First-principles data

We ran HSEsol on NaSr3Be3B3O9F4 (space group R3m, rhombohedral) and found that its theoretical lowest direct bandgap is 6.77 eV, its crystallographic density Dx is 3.60 g/cm^3 and its energy above the lowest-energy combination of other phases is 57 meV atom⁻¹.